* ZnTi3 [No. 223]: PBEsol ρ(300 K) 36.4 uOhm cm
* BiCa2Sb2 [No. 71]: SCAN mean density of states in a window of roughly ±0.2 eV centred on EF 0.396 states/eV per atom
* Be2Sn2P3Sb [C2]: HISS+SOC volume 21.3 Å³ per atom
* VWAgPt [Pmmm]: PBEsol lowest optical-branch frequency at the BZ center (negative for an imaginary mode) 85.39 cm⁻¹
* cadmium silicon diphosphide (CdSiP2) [No. 122], +3.6% [110] uniaxial strain: LDA volume 20.8 Å³ per atom
* Rh2Ir [No. 71]: r2SCAN mean density of states in a window of roughly ±0.2 eV centred on EF 1.073 states/eV per atom, average band velocity magnitude at EF 5.129 10⁵ m/s, direction-averaged ωp 8.446 eV, (ρλ)_avg over directions 4.419 10⁻¹⁶ Ω m²
* ordered Ba2Sb0.5As0.5 [No. 123]: PBEsol c33 49.58 GPa, c44 6.34 GPa, direction-averaged ωp 2.349 eV, free-carrier plasma energy in the ab plane 2.339 eV, ħω_p,c 2.370 eV, (ρλ)_avg over directions 33.23 10⁻¹⁶ Ω m²
* Ti3S3Se2Te [No. 146], +1.2% [0001] uniaxial strain: r2SCAN+D3(BJ) mean density of states in a window of roughly ±0.2 eV centred on EF 0.267 states/eV per atom, energy relative to the unstrained structure 0.366 meV per atom, axial stress under uniaxial loading (tensile positive) 0.435 GPa
* InK2TlCl4 [No. 10]: PBEsol polycrystalline shear modulus in the Voigt-Reuss-Hill approximation 8.28 GPa, Hill Young's modulus EH 21.93 GPa, VRH Poisson's ratio 0.324, longitudinal wave velocity of the polycrystalline aggregate 2.967 km s⁻¹, speed of sound (shear waves, polycrystal) 1.515 km s⁻¹
* CsRbAu2 [P4/mmm]: OFR2 volume 34.9 Å³ per atom
* AlCdNiZr [No. 187]: SevenNet-0 (machine-learned potential) volume 17.7 Å³ per atom
* PbAg2BeTe4 [No. 121]: HSE06 mean density of states in a window of roughly ±0.2 eV centred on EF 0.196 states/eV per atom
* RbLiWO4 [I-4]: r2SCAN0 calculated lowest direct bandgap 7.569 eV
* ordered Hg0.2Zn0.8Te [No. 160], -1.5% [1-100] uniaxial strain: r2SCAN (remark: without LO-TO splitting) top zone-centre optical mode 196 cm⁻¹
* LaHBr2 [R3m]: PET-MAD-S 1.6+D3(BJ) (machine-learned potential) E_form -1.98 eV atom⁻¹
* ScLaO2S [No. 99]: r2SCAN calculated lowest direct bandgap 3.881 eV